DFT results

Zn<sub>2</sub>GaPN<sub>4</sub> in #82 / optB88-vdW / calculated lowest direct bandgap: 2.960 eV
RhSnTe in #14, under an applied pressure of 0.5 GPa / M05-2X / calculated lowest direct bandgap: 2.717 eV
LiO<sub>2</sub>Br in #138, biaxial ε<sub>∥</sub> = -1.2%, (001) plane / HSE06+D3 / calculated lowest direct bandgap: 3.109 eV
BTe in #42 / HSE06 / calculated lowest direct bandgap: 3.174 eV